First-principles data

DFT-PBEsol gives an isolated sheet of C (uniaxially strained in-plane by +2%, normal to a shortest lattice vector) (remark: doubtful; without LO-TO splitting) a highest zone-center phonon frequency of 1557 cm-1.
MACE-MPA-0 (machine-learned potential) predicts that Al2 Ni1 Rh1 (P4/mmm) (external pressure of 1.5 GPa) (remark: without LO-TO splitting) has a highest zone-center phonon frequency of 374 cm-1.
DFT-PBEsol gives Pb1 Se1 Te1 Zn1 (P3m1) (remark: without LO-TO splitting) a highest zone-center phonon frequency of 204 cm-1.
PET-MAD-S 1.6 (machine-learned potential) predicts that C1 N4 Ta2 W3 (I4/mmm) (remark: without LO-TO splitting) has a highest zone-center phonon frequency of 668 cm-1.
DFT-PBEsol gives ordered Cd$_{0.5}$Zn$_{0.5}$Se (P6$_3$mc) (under biaxial strain of +1.5% in the (0001) plane) (remark: without LO-TO splitting) a highest zone-center phonon frequency of 228 cm-1.
DFT-PBE gives La1 N5 Y4 (R-3m) (under biaxial strain of +1% in the (0001) plane) (remark: without LO-TO splitting) a highest zone-center phonon frequency of 520 cm-1.
MACE-MPA-0 (machine-learned potential) predicts that PbCaHf2O6 (P4/mmm) (remark: without LO-TO splitting) has a highest zone-center phonon frequency of 812 cm-1.
DFT-PBE predicts that Ag4 O4 Pb1 Sr1 (C2) (remark: without LO-TO splitting) has a highest zone-center phonon frequency of 471 cm-1.